Simulation summary

AcOH (R-3m) by RS-DDH → calculated smallest direct gap 5.373 eV
intermetallic CuPt2AgAl4 (Pmmm) by HSE06 hybrid DFT → volume 15 Å³ per atom
Bi4 S1 Se7 (Cm), uniaxial strain ε = -2.4% along [010] by PET-OMAD-S+D3(BJ) (machine-learned potential) → volume 24 Å³ per atom
PdAuSn6 (R-3) by rSCAN → density of states within about 0.2 eV of the Fermi level 0.409 states/eV per atom
Ca3 P1 Sb1 (Pmmn) by DD-r2SCANH → calculated band gap 1.5 eV
zirconium niobium chromium nitride Zr2Nb3CrN6 (P3m1), FM state by r2SCAN meta-GGA → calculated band gap 0.0 eV
stannite Cu2CdGeSe4 (I-42m), +1.2% uniaxial strain along [110] by GGA-PBEsol → volume 23 Å³ per atom
scandium titanium bismuth phosphide ScTi3Bi2P2 (P3m1) by HSE06 hybrid DFT → density of states within about 0.2 eV of the Fermi level 0.487 states/eV per atom
Sn2Ge2SeSTe2 (Pm), at 1 GPa by HSE06 hybrid DFT → longest distance from Se to its first shell of neighbours 3.017 Å, change in volume -2.832 %
CuCNS (P63mc), -2.4% uniaxial strain along [1-100] by GLLB-SC → hole mass (harmonic mean over directions) 0.791 m_e
iron nickel boride FeNi2B (Pnma), (001) biaxial strain, ε = +1.5% by DFT-LDA → magnetic moment 0.7 μB per atom
FrCsNaSb (P-3m1) by TASK → electron effective mass 0.27 electron masses